Calculated properties

pair of neutral B and Ba atoms in vacuum, pair energy minus the sum of the isolated-atom energies, lowest state found by scalar-relativistic ωB97M-V (remark: not checked against measurements) -> interaction energy (0.45 Å apart) 818.2 eV, interaction energy (0.5 Å apart) 615.1 eV, interaction energy (0.6 Å apart) 358.2 eV, interaction energy (0.7 Å apart) 220.0 eV, interaction energy (0.8 Å apart) 142.5 eV, interaction energy (0.9 Å apart) 95.13 eV
an isolated pair of neutral As and Pd atoms, lowest electronic state found, relative to the separate atoms by scalar-relativistic ωB97M-V (remark: not checked against measurements) -> interaction energy (1.3 Å apart) 39.36 eV, interaction energy (1.4 Å apart) 23.84 eV, interaction energy (1.5 Å apart) 14.07 eV, interaction energy (1.6 Å apart) 7.882 eV, interaction energy (1.8 Å apart) 1.521 eV, interaction energy (2 Å apart) -0.829 eV
pair of neutral Ca and Co atoms in vacuum, pair energy minus the sum of the isolated-atom energies, lowest state found by scalar-relativistic Hartree-Fock (remark: not checked against measurements) -> interaction energy (0.2 Å apart) 10139.0 eV, interaction energy (0.25 Å apart) 6277.7 eV, interaction energy (0.3 Å apart) 4030.1 eV, interaction energy (0.35 Å apart) 2700.1 eV, interaction energy (0.4 Å apart) 1890.6 eV, interaction energy (0.45 Å apart) 1378.0 eV
pair of neutral Ni and Ba atoms in vacuum, pair energy minus the sum of the isolated-atom energies, lowest state found by scalar-relativistic PBE0 (remark: not checked against measurements) -> interaction energy (0.7 Å apart) 707.5 eV, interaction energy (0.8 Å apart) 419.1 eV, interaction energy (0.9 Å apart) 247.8 eV, interaction energy (1 Å apart) 147.9 eV, interaction energy (1.1 Å apart) 89.67 eV, interaction energy (1.2 Å apart) 54.98 eV
an isolated pair of neutral Rh and Ag atoms, lowest electronic state found, relative to the separate atoms by scalar-relativistic ωB97M-V (remark: not checked against measurements) -> interaction energy (0.8 Å apart) 574.0 eV, interaction energy (0.9 Å apart) 344.7 eV, interaction energy (1 Å apart) 215.6 eV, interaction energy (1.1 Å apart) 139.0 eV, interaction energy (1.2 Å apart) 90.28 eV, interaction energy (1.3 Å apart) 58.50 eV
pair of neutral Ge and Hf atoms in vacuum, pair energy minus the sum of the isolated-atom energies, lowest state found by scalar-relativistic Hartree-Fock (remark: not checked against measurements; lacks spin-orbit coupling, which matters here) -> interaction energy (1 Å apart) 178.6 eV, interaction energy (1.1 Å apart) 114.6 eV, interaction energy (1.2 Å apart) 74.21 eV, interaction energy (1.3 Å apart) 48.59 eV, interaction energy (1.4 Å apart) 32.21 eV, interaction energy (1.5 Å apart) 21.59 eV
pair of neutral N and In atoms in vacuum, pair energy minus the sum of the isolated-atom energies, lowest state found by scalar-relativistic CCSD(T) (remark: not checked against measurements) -> interaction energy (1 Å apart) 52.70 eV, interaction energy (1.1 Å apart) 32.78 eV, interaction energy (1.2 Å apart) 19.96 eV, interaction energy (1.3 Å apart) 11.68 eV, interaction energy (1.4 Å apart) 6.372 eV, interaction energy (1.5 Å apart) 3.063 eV
an isolated pair of neutral Na and V atoms, lowest electronic state found, relative to the separate atoms by scalar-relativistic r²SCAN (remark: not checked against measurements; r2SCAN's free V atom has a configuration that isn't the lowest in CCSD(T)) -> interaction energy (0.7 Å apart) 191.0 eV, interaction energy (0.8 Å apart) 126.6 eV, interaction energy (0.9 Å apart) 86.65 eV, interaction energy (1 Å apart) 57.33 eV, interaction energy (1.1 Å apart) 37.16 eV, interaction energy (1.2 Å apart) 23.91 eV
an isolated pair of neutral Ar and Te atoms, lowest electronic state found, relative to the separate atoms by scalar-relativistic MP2 (remark: not checked against measurements) -> interaction energy (0.4 Å apart) 3067.8 eV, interaction energy (0.45 Å apart) 2235.2 eV, interaction energy (0.5 Å apart) 1680.3 eV, interaction energy (0.6 Å apart) 993.9 eV, interaction energy (0.7 Å apart) 594.3 eV, interaction energy (0.8 Å apart) 375.1 eV
pair of neutral Sn and Ba atoms in vacuum, pair energy minus the sum of the isolated-atom energies, lowest state found by scalar-relativistic r²SCAN (remark: not checked against measurements) -> interaction energy (0.35 Å apart) 9973.7 eV, interaction energy (0.4 Å apart) 6978.1 eV, interaction energy (0.45 Å apart) 5006.3 eV, interaction energy (0.5 Å apart) 3685.9 eV, interaction energy (0.6 Å apart) 2045.8 eV, interaction energy (0.7 Å apart) 1215.7 eV
an isolated pair of neutral O and Ca atoms, lowest electronic state found, relative to the separate atoms by scalar-relativistic PBE0 (remark: not checked against measurements) -> interaction energy (0.35 Å apart) 1029.8 eV, interaction energy (0.4 Å apart) 751.0 eV, interaction energy (0.45 Å apart) 564.4 eV, interaction energy (0.5 Å apart) 426.4 eV, interaction energy (0.6 Å apart) 236.9 eV, interaction energy (0.7 Å apart) 130.1 eV
pair of neutral Sc and Lu atoms in vacuum, pair energy minus the sum of the isolated-atom energies, lowest state found by scalar-relativistic ωB97M-V (remark: not checked against measurements) -> interaction energy (0.3 Å apart) 8471.6 eV, interaction energy (0.35 Å apart) 5639.6 eV, interaction energy (0.4 Å apart) 3859.1 eV, interaction energy (0.45 Å apart) 2682.6 eV, interaction energy (0.5 Å apart) 1908.4 eV, interaction energy (0.6 Å apart) 1038.5 eV
an isolated pair of neutral Mg and Xe atoms, lowest electronic state found, relative to the separate atoms by scalar-relativistic MP2 (remark: not checked against measurements) -> interaction energy (1.8 Å apart) 9.274 eV, interaction energy (2 Å apart) 5.089 eV, interaction energy (2.2 Å apart) 2.906 eV, interaction energy (2.4 Å apart) 1.732 eV, interaction energy (2.6 Å apart) 1.064 eV, interaction energy (2.8 Å apart) 0.659 eV
pair of neutral Mn and Rb atoms in vacuum, pair energy minus the sum of the isolated-atom energies, lowest state found by scalar-relativistic ωB97M-V (remark: not checked against measurements) -> interaction energy (0.25 Å apart) 9586.8 eV, interaction energy (0.3 Å apart) 6336.2 eV, interaction energy (0.35 Å apart) 4269.4 eV, interaction energy (0.4 Å apart) 2922.7 eV, interaction energy (0.45 Å apart) 2079.9 eV, interaction energy (0.5 Å apart) 1529.7 eV
pair of neutral Zr and Lu atoms in vacuum, pair energy minus the sum of the isolated-atom energies, lowest state found by scalar-relativistic LDA (remark: not checked against measurements) -> interaction energy (1.4 Å apart) 31.87 eV, interaction energy (1.5 Å apart) 19.22 eV, interaction energy (1.6 Å apart) 11.03 eV, interaction energy (1.8 Å apart) 2.266 eV, interaction energy (2 Å apart) -1.104 eV, interaction energy (2.2 Å apart) -2.398 eV
pair of neutral Li and Cl atoms in vacuum, pair energy minus the sum of the isolated-atom energies, lowest state found by scalar-relativistic Hartree-Fock (remark: not checked against measurements) -> interaction energy (0.05 Å apart) 10457.5 eV, interaction energy (0.07 Å apart) 6683.9 eV, interaction energy (0.1 Å apart) 3987.2 eV, interaction energy (0.125 Å apart) 2812.8 eV, interaction energy (0.15 Å apart) 2087.7 eV, interaction energy (0.2 Å apart) 1282.8 eV
pair of neutral B and Al atoms in vacuum, pair energy minus the sum of the isolated-atom energies, lowest state found by scalar-relativistic r²SCAN (remark: not checked against measurements) -> interaction energy (0.7 Å apart) 75.46 eV, interaction energy (0.8 Å apart) 49.75 eV, interaction energy (0.9 Å apart) 34.21 eV, interaction energy (1 Å apart) 23.88 eV, interaction energy (1.1 Å apart) 16.45 eV, interaction energy (1.2 Å apart) 10.93 eV
an isolated pair of neutral La and Hg atoms, lowest electronic state found, relative to the separate atoms by scalar-relativistic ωB97M-V (remark: not checked against measurements) -> interaction energy (2.6 Å apart) 0.508 eV, interaction energy (2.8 Å apart) 0.088 eV, interaction energy (3 Å apart) -0.051 eV
pair of neutral Ti and Ru atoms in vacuum, pair energy minus the sum of the isolated-atom energies, lowest state found by scalar-relativistic LDA (remark: not checked against measurements) -> interaction energy (1.2 Å apart) 25.75 eV, interaction energy (1.3 Å apart) 10.34 eV, interaction energy (1.4 Å apart) 1.153 eV, interaction energy (1.5 Å apart) -4.077 eV, interaction energy (1.6 Å apart) -6.832 eV
pair of neutral Ar and Rh atoms in vacuum, pair energy minus the sum of the isolated-atom energies, lowest state found by scalar-relativistic LDA (remark: not checked against measurements) -> interaction energy (0.6 Å apart) 832.2 eV, interaction energy (0.7 Å apart) 501.4 eV, interaction energy (0.8 Å apart) 296.9 eV, interaction energy (0.9 Å apart) 177.2 eV, interaction energy (1 Å apart) 108.7 eV, interaction energy (1.1 Å apart) 68.50 eV
pair of neutral Mg and Hf atoms in vacuum, pair energy minus the sum of the isolated-atom energies, lowest state found by scalar-relativistic Hartree-Fock (remark: not checked against measurements) -> interaction energy (0.25 Å apart) 8231.4 eV, interaction energy (0.3 Å apart) 5235.2 eV, interaction energy (0.35 Å apart) 3472.5 eV, interaction energy (0.4 Å apart) 2404.7 eV, interaction energy (0.45 Å apart) 1718.9 eV, interaction energy (0.5 Å apart) 1251.0 eV
pair of neutral Mo and Ru atoms in vacuum, pair energy minus the sum of the isolated-atom energies, lowest state found by scalar-relativistic r²SCAN (remark: not checked against measurements) -> interaction energy (0.3 Å apart) 10916.3 eV, interaction energy (0.35 Å apart) 7467.5 eV, interaction energy (0.4 Å apart) 5237.3 eV, interaction energy (0.45 Å apart) 3679.3 eV, interaction energy (0.5 Å apart) 2667.8 eV, interaction energy (0.6 Å apart) 1512.8 eV
pair of neutral He and Pt atoms in vacuum, pair energy minus the sum of the isolated-atom energies, lowest state found by scalar-relativistic ωB97M-V (remark: not checked against measurements) -> interaction energy (0.1 Å apart) 9525.9 eV, interaction energy (0.125 Å apart) 6492.6 eV, interaction energy (0.15 Å apart) 4621.0 eV, interaction energy (0.2 Å apart) 2554.6 eV, interaction energy (0.25 Å apart) 1558.3 eV, interaction energy (0.3 Å apart) 1023.2 eV
pair of neutral N and Pt atoms in vacuum, pair energy minus the sum of the isolated-atom energies, lowest state found by scalar-relativistic r²SCAN (remark: not checked against measurements) -> interaction energy (0.2 Å apart) 8554.2 eV, interaction energy (0.25 Å apart) 5271.3 eV, interaction energy (0.3 Å apart) 3434.1 eV, interaction energy (0.35 Å apart) 2302.2 eV, interaction energy (0.4 Å apart) 1594.5 eV, interaction energy (0.45 Å apart) 1138.6 eV
pair of neutral Ni and Pt atoms in vacuum, pair energy minus the sum of the isolated-atom energies, lowest state found by scalar-relativistic LDA (remark: not checked against measurements) -> interaction energy (0.8 Å apart) 426.2 eV, interaction energy (0.9 Å apart) 250.5 eV
pair of neutral Se and Rb atoms in vacuum, pair energy minus the sum of the isolated-atom energies, lowest state found by scalar-relativistic ωB97M-V (remark: not checked against measurements) -> interaction energy (1.3 Å apart) 50.90 eV, interaction energy (1.4 Å apart) 34.51 eV, interaction energy (1.5 Å apart) 23.61 eV, interaction energy (1.6 Å apart) 16.32 eV, interaction energy (1.8 Å apart) 7.357 eV, interaction energy (2 Å apart) 2.507 eV
an isolated pair of neutral B and As atoms, lowest electronic state found, relative to the separate atoms by scalar-relativistic PBE0 (remark: not checked against measurements) -> interaction energy (0.8 Å apart) 73.82 eV, interaction energy (0.9 Å apart) 46.82 eV, interaction energy (1 Å apart) 29.35 eV, interaction energy (1.1 Å apart) 17.57 eV, interaction energy (1.2 Å apart) 9.614 eV, interaction energy (1.3 Å apart) 4.386 eV
pair of neutral Ne and Xe atoms in vacuum, pair energy minus the sum of the isolated-atom energies, lowest state found by scalar-relativistic MP2 (remark: the same calculation in r2SCAN missed its lab check on noble gases' repulsion below 80 eV) -> interaction energy (2 Å apart) 3.341 eV, interaction energy (2.2 Å apart) 1.700 eV, interaction energy (2.4 Å apart) 0.839 eV, interaction energy (2.6 Å apart) 0.400 eV, interaction energy (2.8 Å apart) 0.181 eV, interaction energy (3 Å apart) 0.075 eV
pair of neutral Fe and Cu atoms in vacuum, pair energy minus the sum of the isolated-atom energies, lowest state found by scalar-relativistic LDA (remark: not checked against measurements) -> interaction energy (0.25 Å apart) 8032.1 eV, interaction energy (0.3 Å apart) 5190.6 eV, interaction energy (0.35 Å apart) 3543.0 eV, interaction energy (0.4 Å apart) 2473.5 eV, interaction energy (0.45 Å apart) 1692.6 eV, interaction energy (0.5 Å apart) 1180.5 eV
pair of neutral Br and Bi atoms in vacuum, pair energy minus the sum of the isolated-atom energies, lowest state found by scalar-relativistic LDA (remark: not checked against measurements; lacks spin-orbit coupling, which matters here) -> interaction energy (1.1 Å apart) 167.2 eV, interaction energy (1.2 Å apart) 110.0 eV, interaction energy (1.3 Å apart) 73.09 eV, interaction energy (1.4 Å apart) 48.45 eV, interaction energy (1.5 Å apart) 31.67 eV, interaction energy (1.6 Å apart) 20.12 eV
pair of neutral Na and Tc atoms in vacuum, pair energy minus the sum of the isolated-atom energies, lowest state found by scalar-relativistic CCSD(T) (remark: not checked against measurements) -> interaction energy (0.25 Å apart) 5474.7 eV, interaction energy (0.3 Å apart) 3563.3 eV, interaction energy (0.35 Å apart) 2442.8 eV, interaction energy (0.4 Å apart) 1750.1 eV, interaction energy (0.45 Å apart) 1286.0 eV, interaction energy (0.5 Å apart) 944.6 eV
pair of neutral Ne and Zn atoms in vacuum, pair energy minus the sum of the isolated-atom energies, lowest state found by scalar-relativistic MP2 (remark: not checked against measurements) -> interaction energy (2.8 Å apart) 0.088 eV, interaction energy (3 Å apart) 0.042 eV